Simulation summary

Within r2SCAN+rVV10, the band of the antisymmetric C-H stretch of CH3 bonded to O (4 modes per cell) at the reacting site after the step O-Hf(OMe)3* + H2O → O-Hf(OH)(OMe)2* + MeOH (earlier: Hf(OMe)4 monomer binds at O-H and loses OMe as MeOH) on α-cristobalite SiO2(101) with 4.9 single silanols per nm² (1.6 nm² cell) (remark: not checked against measurements; the product may have lower forms) is found to have an infrared intensity (per cell, field normal to the surface) of 28 km/mol.
Within PBEsol, the band of the umbrella of CH3 bonded to N (3 modes per cell) at the reacting site after the step O-H* + Hf(NEtMe)4 → O-Hf(NEtMe)3* + HNEtMe on dimerized Si(100)-(2×1) slab with one Si–OH and one Si–H bond per dimer (all Si–OH on the same side of the row) (1.2 nm² per periodic cell) (remark: not checked against measurements; the product may have lower forms) is found to have an infrared intensity (per cell, field normal to the surface) of 0.8 km/mol.
Within PBEsol, the band of the bend of NH bonded to two Si (the 3rd highest in wavenumber of 3 such; one mode per cell) at the reacting site after the step N-HfCl3* + NH3 → N-HfCl2(NH2)* + HCl (earlier: HfCl4 binds at N-H and loses Cl as HCl) on (0001) surface of β-Si3N4 bearing 6.0 NH2 and 6.0 NH per square nanometer (1.5 nm² per periodic cell) (remark: not checked against measurements; the product may have lower forms; less sure, as it couples to atoms that were held) is found to have an infrared intensity (per cell, field normal to the surface) of 4.2 km/mol.